crystal & space group & functional & shear modulus [GPa] & Young's modulus [GPa] \\
\hline
tetragonal Cd$_2$GeSiP$_4$ & I-4, No. 82 & r2SCAN & 41 & 104 \\
monoclinic Ba$_4$Sr$_2$Gd$_2$Co$_4$O$_{15}$ & Cc, No. 9 & r2SCAN+U & 50 & 129 \\
tetragonal ScTi$_4$N$_4$ & I4/m, No. 87 & r2SCAN & 153 & 375 \\
orthorhombic K$_2$CdTe$_2$ & Ibam, No. 72 & r2SCAN+rVV10 & 7.2 & 19.1 \\
triclinic Ti$_6$Nb$_{17}$WO$_{36}$ & P1, No. 1 & r2SCAN+U & 80 & 205 \\
tetragonal Fe$_3$GaAl$_2$ & P4/mmm, No. 123 & r2SCAN & 79 & 201 \\
monoclinic ErSb$_{24}$As$_7$S$_{48}$ & Cm, No. 8 & r2SCAN+rVV10 & 17 & 41 \\
CoAu2O5 & P-1 & r2SCAN & 18 & 49 \\